DFT results

## Mn2Fe4MgZnN2 (I4/mmm)
OFR2 results
density of states within about 0.4 eV of the Fermi energy: 0.725 states/eV per atom
spin polarisation near the Fermi level: -43.01 %
maximum spin magnetic moment on a single atom: 3.224 μ_B

## HfMoGe (No. 157), neutral Hf on the Mo site (Hf_{Mo}), periodic cell with 27 atoms
PBEsol results
density of states within about 0.4 eV of the Fermi energy: 0.784 states/eV per atom

## La7RuPt4 (No. 8), substitutional Co on the Pt site (Co_{Pt}) (site 4 of 4), 1 of 12 replaced
HSE06 results
density of states within about 0.4 eV of the Fermi energy: 0.590 states/eV per atom

## CoNi2Cu3Al6 (Cmmm), Cd substituting for Al (8-fold site), 8.33% Cd
r2SCAN results
density of states within about 0.4 eV of the Fermi energy: 0.292 states/eV per atom
spin polarisation near the Fermi level: -5.19 %
net spin magnetization integrated over the cell: 1.27 μ_B
maximum spin magnetic moment on a single atom: 0.706 μ_B

## Zr2VSe6 (No. 148)
r2SCAN+D3(BJ)+SOC results
density of states within about 0.4 eV of the Fermi energy: 0.457 states/eV per atom
maximum spin magnetic moment on a single atom: 1.519 μ_B
max. abs. orbital moment on a single atom: 0.032 μ_B

## Zr2Ti2CrN5 (No. 107)
PBEsol results
remark: not the ground state
density of states within about 0.4 eV of the Fermi energy: 0.383 states/eV per atom
spin polarisation near the Fermi level: -2.72 %
maximum spin magnetic moment on a single atom: 2.161 μ_B

## Ti3CS (No. 63)
r2SCAN+D3(BJ)-ATM results
density of states within about 0.4 eV of the Fermi energy: 0.431 states/eV per atom

## Rh7Sn (No. 225)
HSE06 results
density of states within about 0.4 eV of the Fermi energy: 0.738 states/eV per atom

## Pt9ZnIn2 (P4/mmm), neutral Pt-on-In antisite, 24-atom cell
PBEsol results
density of states within about 0.4 eV of the Fermi energy: 0.878 states/eV per atom

## MgSc2Hf (No. 123), neutral Hf on the Mg site (Hf_{Mg}), periodic cell with 48 atoms
mBEEF results
density of states within about 0.4 eV of the Fermi energy: 1.057 states/eV per atom

## PdAuNiSn2 (No. 156)
r2SCAN results
density of states within about 0.4 eV of the Fermi energy: 0.351 states/eV per atom

## Mg4Pd2GaAl (No. 187), substitutional Pt on the Pd site (Pt_{Pd}) (next to 3 Al and 8 Mg), 1 of 8 replaced
r2SCAN results
remark: doubtful
density of states within about 0.4 eV of the Fermi energy: 0.259 states/eV per atom

## Fe2Co5Ni3 (No. 156), substitutional Mn on the Fe site (Mn_{Fe}) (next to 3 Co, 6 Fe and 3 Ni), Mn doping level: 25%
rev-vdW-DF2 results
density of states within about 0.4 eV of the Fermi energy: 1.402 states/eV per atom
spin polarisation near the Fermi level: -21.69 %
net spin magnetization integrated over the cell: 22.07 μ_B
maximum spin magnetic moment on a single atom: 2.029 μ_B

## Hf2PdSi2 (No. 71)
BEEF-vdW results
density of states within about 0.4 eV of the Fermi energy: 0.551 states/eV per atom

## ZrNi2Si2 (I4/mmm), Ru substituting for Si, 1 in 10
HSE06 results
density of states within about 0.4 eV of the Fermi energy: 0.400 states/eV per atom

## LaIr2Ga2 (I4/mmm), Pb substituting for Ga, 1 in 10
r2SCAN+SOC results
density of states within about 0.4 eV of the Fermi energy: 0.439 states/eV per atom

## Y2NiZn (Fm-3m), Cu substituting for Ni, 25% Cu
HSEsol results
density of states within about 0.4 eV of the Fermi energy: 0.532 states/eV per atom

## La2Ir3CoSi4 (No. 115), neutral Si on the Ir site (Si_{Ir}) (site 1 of 3), periodic cell with 30 atoms
HISS results
density of states within about 0.4 eV of the Fermi energy: 0.262 states/eV per atom

## HfZrMoRh (F-43m), Ni substituting for Rh, 1 in 8
PBEsol results
density of states within about 0.4 eV of the Fermi energy: 0.792 states/eV per atom

## Ta4Pt5 (No. 139)
r2SCAN results
density of states within about 0.4 eV of the Fermi energy: 0.843 states/eV per atom

## TaSe3 (No. 11), substitutional Fe on the Ta site (Fe_{Ta}) (site 2 of 2), 1 of 8 replaced
r2SCAN+rVV10 results
density of states within about 0.4 eV of the Fermi energy: 0.243 states/eV per atom
spin polarisation near the Fermi level: 12.42 %
net spin magnetization integrated over the cell: 3.573 μ_B
maximum spin magnetic moment on a single atom: 3.436 μ_B

## Sc3CuO (No. 63), neutral O vacancy (V_{O}), periodic cell with 30 atoms
HSE06 results
density of states within about 0.4 eV of the Fermi energy: 0.634 states/eV per atom

## KTiF2Cl2 (P4/mmm), neutral K vacancy, 24-atom cell
PBEsol results
density of states within about 0.4 eV of the Fermi energy: 0.426 states/eV per atom
spin polarisation near the Fermi level: 88.96 %
net spin magnetization integrated over the cell: 3 μ_B
maximum spin magnetic moment on a single atom: 0.570 μ_B

## Ta2Nb3VN6 (P-6m2), Sn substituting for Nb (site 2 of 2), 1 in 12
HSE06 results
density of states within about 0.4 eV of the Fermi energy: 0.192 states/eV per atom

## Sc2IrInO8 (No. 65), neutral Ir on the Sc site (Ir_{Sc}), periodic cell with 24 atoms
HSE06 results
density of states within about 0.4 eV of the Fermi energy: 0.227 states/eV per atom

## FeCoGe4 (No. 65)
PBEsol results
density of states within about 0.4 eV of the Fermi energy: 0.497 states/eV per atom
spin polarisation near the Fermi level: 8.46 %
maximum spin magnetic moment on a single atom: 0.242 μ_B

## Ta2Se (No. 129), substitutional Ge on the Ta site (Ge_{Ta}) (13-fold site), Ge doping level: 6.25%
r2SCAN results
density of states within about 0.4 eV of the Fermi energy: 0.459 states/eV per atom

## ZrI2Cl (Ama2), Hf substituting for Zr, 1 in 8
rVV10 results
density of states within about 0.4 eV of the Fermi energy: 0.571 states/eV per atom

## Ag2Cu (No. 164), substitutional Cd on the Ag site (Cd_{Ag}) (site 1 of 3), 1 of 24 replaced
N12 results
density of states within about 0.4 eV of the Fermi energy: 0.269 states/eV per atom

## Ga4NPAs2 (No. 25)
PBEsol results
remark: doubtful: the average over energy may be far from the value at the Fermi level itself, and can even change the other way
density of states within about 0.4 eV of the Fermi energy: 0.040 states/eV per atom

## Ga3N2P (P3m1), Si substituting for Ga (next to 1 N), 1 in 12
BEEF-vdW results
density of states within about 0.4 eV of the Fermi energy: 0.117 states/eV per atom

## Ca2Pt3Zn (R-3m), neutral Pt vacancy, 24-atom cell
HSE06 results
density of states within about 0.4 eV of the Fermi energy: 0.288 states/eV per atom